DFT results

| Crystal | Symmetry | Case | Method | Result | measured |
|---|---|---|---|---|---|
| ordered Zr0.8Ti0.2Zn(110) slab | P4/mmm | 4.6 Å film | r2SCAN | vacuum work function 4.07 eV | - |
| zeta-Ti4N3(11-20) slab | - | 7.4 Å film | r2SCAN | specific surface energy 2.85 J/m2 | - |
| RbI3 | Pnma | (010) surface, 13.1 Å film | PBEsol | EA 3.95 eV | - |
| ordered InP0.6Sb0.4(100) slab | C2 | 19.4 Å film | HISS+SOC | calculated band-gap energy 1.45 eV | - |
| CaIrSn(100) slab | P4/nmm | 6.6 Å film | PBEsol | specific surface energy 0.97 J/m2 | - |
| chalcopyrite AgInSe2 | I-42d | (110) surface, 4.3 Å film | SCAN | calculated band-gap energy 2.20 eV | bulk AgInSe2 (chalcopyrite, I-42d): band gap = 1.24 eV (direct) |
| In8N3As5 | Pmm2 | neutral In-site vacancy (site 2 of 5), 32-atom cell, from the pure elements | r2SCAN | defect formation enthalpy ΔH_f 3.76 eV | - |
| MgBeZn2Te4(11-20) slab | P3m1 | 4.2 Å film | HISS | EA 2.57 eV | - |